Calculated properties

At the r²SCAN+rVV10 level, Tl₂BaNbBr₈ in #10 shows an absolute value of the spin moment μS at the Nb site (SOC included) of 0.70 μ_B.